DFT results

chalcostibite copper antimony disulfide (-2.4% biaxial strain in the (001) plane, other dimensions held) was studied in GGA-PBEsol, where its lowest zone-centre optic mode frequency (negative when imaginary) equals 27.63 1/cm. Within GGA-PBEsol, InB₅Sb₆ [P3m1] (remark: without LO-TO splitting) is found to have a maximum zone-center phonon frequency (no LO-TO splitting) of 610 1/cm.